Computed values

Q: What does M06-2X give for CuAuIn₂S₄ (I4̄, No. 82)?
A: The computed lowest direct bandgap is 3.544 eV.

Q: What does PBEsol give for KCuCl₂ (R3̄m, No. 166) ((0001)-plane biaxial strain: +2%, cell clamped out of plane)?
A: The computed lowest direct bandgap is 3.252 eV.

Task: estimate the HSE06 result for ordered Cs₀.₅K₀.₂₅Rb₀.₂₅CaSb (I4mm, No. 107) ([100] axis strained uniaxially by -1.5%).
Answer: computed lowest direct bandgap 2.242 eV

Task: estimate the LDA result for GeBi₂Se₄ (R3̄m, No. 166) (P = 0.5 GPa) (remark: doubtful: the gap is so narrow that the bands may be crossed or inverted).
Answer: computed lowest direct bandgap 0.071 eV

Task: estimate the rev-vdW-DF2 result for Cs₂PbCl₂At₂ (I4/mmm, No. 139) (P = 1.5 GPa).
Answer: computed lowest direct bandgap 2.186 eV

Task: estimate the PBEsol result for ordered Sc₀.₂In₀.₆Al₀.₂N (R3m, No. 160) ([11̄00] axis strained uniaxially by +1%).
Answer: computed lowest direct bandgap 0.485 eV

Q: What does HSE06 give for ordered Ga₀.₂Al₀.₈P₀.₂Sb₀.₈ (R3m, No. 160) (+2% isotropic strain within the (0001) plane)?
A: The computed lowest direct bandgap is 0.704 eV.

Q: What does r2SCAN give for ZnIn₂O₄ (Cmcm, No. 63)?
A: The computed lowest direct bandgap is 1.453 eV.

Q: What does HSE06 give for HgAlSeI (P3m1, No. 156) (in the unit cell of HgAlTeI)?
A: The computed lowest direct bandgap is 1.434 eV.

Task: estimate the r2SCAN+D3(BJ) result for Cu₂ZnSiS₄ (Pc, No. 7) (+1.2% isotropic strain within the (100) plane).
Answer: computed lowest direct bandgap 2.171 eV
Experiment gives unstrained Cu2ZnSiS4 (wurtz-stannite, Pmn21) a smallest direct gap of 3.32 eV (300 K).

Q: What does HSE06 give for KAgMgS₂ (P2/c, No. 13)?
A: The computed lowest direct bandgap is 3.242 eV.

Q: What does GW (G₀W₀@r2SCAN) give for SnPtSe₄ (Imma, No. 74)?
A: The computed lowest direct bandgap is 1.083 eV.